Mg3Sn (P63/mmc) / r2SCAN, harmonic / highest r2SCAN phonon frequency: 262 1/cm / ω_min at cell-doubling q-points (r2SCAN, negative if imaginary): 50 1/cm / upper edge divided by lower edge of the lowest-frequency gap in the r2SCAN phonon spectrum (set to 1 without a gap): 1 / r2SCAN rms vibrational amplitude of Sn per Cartesian direction at 0 K: 0.044 angstrom / Sn phonon band center from r2SCAN: 83 1/cm / tin mean force constant ⟨F⟩ calculated with r2SCAN: 55 N/m